DFT results

clean W(110), surface W atom (bonded to H and 10 W, and to C and Al of the adsorbate; 0.1 Å above the adsorbate-free surface's top heavy atom) beside intact adsorbed AlEt3, coverage 0.88 per nm²
functional: r²SCAN+rVV10
remark: at best metastable, as a reacted form is lower
interatomic distance between bonded W and H atoms: 2.15 Å
lower end of the W–W bond-length range: 2.73 Å
maximum W–W bond length: 3.26 Å
distance from surface W to the bonded C atom of the adsorbate: 2.65 Å
distance from surface W to the bonded Al atom of the adsorbate: 2.69 Å